At the r2SCAN+rVV10 level, LaCu<sub>2</sub>(0001) [P6/mmm] with a Zr(0001) [P6<sub>3</sub>/mmc] overlayer shows an ideal work of separation of 3.46 J m-2, a shortest interatomic distance across the interface of 2.56 angstrom and a contact potential of 0.0527 eV.
According to r2SCAN+rVV10, Mg<sub>2</sub>V<sub>2</sub>O<sub>7</sub>(001) [P-1] with a SrAg<sub>5</sub>(10-10) [P6/mmm] overlayer (remark: this method failed a lab check: work of separation) has an ideal work of separation of 1.03 J m-2.
At the r2SCAN+rVV10 level, Cs<sub>2</sub>PbCl<sub>6</sub>(110) [Fm-3m] with a HfO<sub>2</sub>(110) [Pca2<sub>1</sub>] overlayer shows an ideal work of separation of 0.688 J m-2, a shortest interatomic distance across the interface of 2.48 angstrom and an interface dipole potential step ΔV of -0.497 eV.
At the r2SCAN+rVV10 level, CdP<sub>2</sub>(100) [Pna2<sub>1</sub>] with a ThCl<sub>4</sub>(001) [I4<sub>1</sub>/amd] overlayer shows an ideal work of separation of 0.340 J m-2, a shortest interatomic distance across the interface of 2.81 angstrom and an interface dipole potential step ΔV of 0.134 eV.
According to r2SCAN+rVV10, Ag<sub>2</sub>SO<sub>4</sub>(111) [Fddd] with a ZrSiO<sub>4</sub>(110) [I4<sub>1</sub>/amd] overlayer has an ideal work of separation of 0.781 J m-2, a shortest interatomic distance across the interface of 2.11 angstrom and an interface dipole potential step ΔV of 1.65 eV.
At the r2SCAN+rVV10 level, BaMoO<sub>4</sub>(001) [I4<sub>1</sub>/a] with a NiAl(110) [Pm-3m] overlayer (remark: this method failed a lab check: work of separation) shows an ideal work of separation of 0.924 J m-2.
At the r2SCAN+rVV10 level, ScN(100) [Fm-3m] with a Cs<sub>2</sub>ZrCl<sub>6</sub>(100) [Fm-3m] overlayer shows an ideal work of separation of 0.222 J m-2, a shortest interatomic distance across the interface of 2.88 angstrom and an interface dipole potential step ΔV of -0.799 eV.
According to r2SCAN+rVV10, Ta<sub>2</sub>C(10-10) [P-3m1] with a V<sub>2</sub>AlC(10-10) [P6<sub>3</sub>/mmc] overlayer has an ideal work of separation of 3.69 J m-2, a shortest interatomic distance across the interface of 1.54 angstrom and a contact potential of -1.11 eV.
According to r2SCAN+rVV10, LaZn<sub>5</sub>(10-10) [P6/mmm] with a VN(100) [Fm-3m] overlayer has an ideal work of separation of 1.69 J m-2, a shortest interatomic distance across the interface of 2.49 angstrom and a contact potential of 0.586 eV.
In the lab, Ga on Al2O3 shows a work of adhesion of 0.345 J/m² (liquid metal, sessile drop). According to r2SCAN+rVV10, a Ga(010)/corundum-structured Al<sub>2</sub>O<sub>3</sub>(0001) stack (remark: this method failed a lab check: a work of adhesion's change between two substrates) has an ideal work of separation of 1.09 J m-2, an adhesion work (no more than twice the surface energy of the metal) of 1.09 J m-2 and an equilibrium contact angle of 100 deg.
At the r2SCAN+rVV10 level, P21/m MoTe2(001) on P21/c Ba2TiO4(010) (remark: this method failed a lab check: work of separation) shows an ideal work of separation of 0.285 J m-2.
According to r2SCAN+rVV10, CuInS<sub>2</sub>(110) [I-42d] with a DyNiSb(110) [F-43m] overlayer has an ideal work of separation of 1.44 J m-2, a shortest interatomic distance across the interface of 2.29 angstrom and an interface dipole potential step ΔV of -1.19 eV.
At the r2SCAN+rVV10 level, Cu<sub>2</sub>GeTe<sub>3</sub>(101) [Imm2] with a TiSe<sub>2</sub>(0001) [P-3m1] overlayer shows an ideal work of separation of 0.524 J m-2, a shortest interatomic distance across the interface of 2.42 angstrom and a contact potential of 0.986 eV.
At the r2SCAN+rVV10 level, ZnGeP<sub>2</sub>(100) [I-42d] with a BaHI(001) [P4/nmm] overlayer shows an ideal work of separation of 0.270 J m-2, a shortest interatomic distance across the interface of 3.19 angstrom and an interface dipole potential step ΔV of -0.0541 eV.
According to r2SCAN+rVV10, SrH<sub>2</sub>(001) [Pnma] with a BaO(100) [Fm-3m] overlayer has an ideal work of separation of 0.748 J m-2, a shortest interatomic distance across the interface of 2.47 angstrom and an interface dipole potential step ΔV of -0.900 eV.
According to r2SCAN+rVV10, Ge(100) [Fd-3m] with a RbErS<sub>2</sub>(0001) [R-3m] overlayer, fit 2 has an ideal work of separation of 0.401 J m-2, a shortest interatomic distance across the interface of 3.56 angstrom and an interface dipole potential step ΔV of -3.29 eV.
At the r2SCAN+rVV10 level, AgBr(100) [Fm-3m] with a ZnRh<sub>2</sub>O<sub>4</sub>(100) [Fd-3m] overlayer shows an ideal work of separation of 1.09 J m-2, a shortest interatomic distance across the interface of 2.22 angstrom and an interface dipole potential step ΔV of -0.256 eV.
At the r2SCAN+rVV10 level, TaN(100) [Fm-3m] with a Ti<sub>5</sub>Te<sub>4</sub>(100) [I4/m] overlayer shows an ideal work of separation of 0.539 J m-2, a shortest interatomic distance across the interface of 2.85 angstrom and a contact potential of 0.625 eV.
At the r2SCAN+rVV10 level, Si(110) [Fd-3m] with a BP(110) [F-43m] overlayer shows an ideal work of separation of 2.81 J m-2, a shortest interatomic distance across the interface of 1.99 angstrom and an interface dipole potential step ΔV of 0.476 eV.
According to r2SCAN+rVV10, CoSn(0001) [P6/mmm] with an Al(111) [Fm-3m] overlayer, fit 2 has an ideal work of separation of 3.69 J m-2, a shortest interatomic distance across the interface of 2.31 angstrom and a contact potential of -0.528 eV.
According to r2SCAN+rVV10, NdZn(110) [Pm-3m] with a TbZn(110) [Pm-3m] overlayer has an ideal work of separation of 2.32 J m-2, a shortest interatomic distance across the interface of 3.08 angstrom and a contact potential of 0.154 eV.
According to r2SCAN+rVV10, Y<sub>3</sub>Ge<sub>4</sub>(001) [Cmcm] with a TiSi<sub>2</sub>(111) [Fddd] overlayer has an ideal work of separation of 1.96 J m-2, a shortest interatomic distance across the interface of 2.45 angstrom and a contact potential of 1.61 eV.
According to r2SCAN+rVV10, Si(100) [Fd-3m] with an YP(100) [Fm-3m] overlayer (remark: this method failed a lab check: work of separation) has an ideal work of separation of 1.25 J m-2.
At the r2SCAN+rVV10 level, TiNiSn(100) [F-43m] with a TiN(100) [Fm-3m] overlayer (remark: this method failed a lab check: work of separation) shows an ideal work of separation of 1.98 J m-2.